DFT results

According to r²SCAN+rVV10, SiMe2(NMe2)2 adsorbed on a free sheet of graphene (coverage 0.77 per nm², intact) has a surface distortion energy of 0.00 eV, an E_def(adsorbate) of 0.06 eV, a ΔE_int of the deformed adsorbate and slab of -0.58 eV and a ΔE_c,nl on adsorption (nonlocal dispersion term) of -0.41 eV.

At the rev-vdW-DF2//r²SCAN+rVV10 level, the etch step Br2(g) → Br (near the surface, with no covalent bond to it) + Br (on its neighbour Si), with none of the surface's bonds parted, where Br isn't free, but shares its unpaired electron with Br, 2.9 Å away (the first reaction of Br2 near the Si-Si back bond of (*Si)2(*SiBr)SiBr) on (2×1) Si(100) with Br on every dimer atom, one each (surface unit cell of 1.18 nm²) (remark: not checked against measurements; a structure isn't fully relaxed) shows an energy of reaction, separated reactants to product of 1.18 eV.

At the DD-r²SCAN level, arsenic replacing nitrogen in beta-Si3N4 (N site with Si coordination number 3 and average bond distance 1.74 Å, supercell moment 1 μB for charge -1, 0 μB for charge -2, metastable atomic arrangement for charge -1) (remark: one charge is never the lowest (negative U); such values missed their lab check) shows a PL FWHM (0 K, electron capture, initial charge -1) of 0.58 eV and a free-to-bound emission linewidth at 0 K (hole capture in charge state -2) of 0.52 eV.

According to r²SCAN-D4//ωB97X-D3(BJ), the gas-phase ion-pair formation e⁻ + InCl(OEt) → In(OEt)⁺ + Cl⁻ + e⁻ (remark: not checked against measurements) has a thermochemical threshold at 0 K of 6.82 eV.

According to r2SCAN, Pca2₁ Hf0.5Zr0.5O2:N (6.25% anion-site substitution, 3.12% of O sites vacant for charge compensation) (zero external stress, one special quasi-random Hf16Zr16O58N4 cell, domain-wall-free switching with interchange of the spacer and polar layers) (remark: the same calculation in r2SCAN+rVV10 missed its lab check; real films switch at far lower fields) has an E_c,int from the path's maximum slope, forward direction of 5.9 MV/cm and a backward-switching intrinsic E_c, from the steepest gradient of the energy–polarization path of 3.1 MV/cm.

At the rev-vdW-DF2 level, Cl adatom on freestanding monolayer 1T-HfSe2 (remark: such values missed their lab check) shows a (+/-) transition level above the valence band of -0.12 eV, a (+/-) transition level below the conduction band of 0.69 eV and a charge-state transition energy E(+1/-1) on the absolute vacuum scale of -5.81 eV.

At the r2SCAN level, Re substituting for Mo at the Σ5 (310)[001] symmetric tilt grain boundary in bcc Mo (one Re atom per 0.31 nm² of boundary, pulled along its normal at 0 K with the lateral lattice held, 52-site bicrystal 5.2 Å across at its narrowest with boundaries 13 Å apart) shows a mean lateral stress (at the highest normal stress, tension positive) of 15.5 GPa and a shear stress on the boundary plane (at the highest normal stress) of 0.0 GPa.

At the ωB97M-V//ωB97X-D3(BJ) level, the gas-phase bond fission of RuF(NH2) yielding Ru(NH2) + F (remark: not checked against measurements) shows a bond dissociation energy at 0 K of 4.94 eV.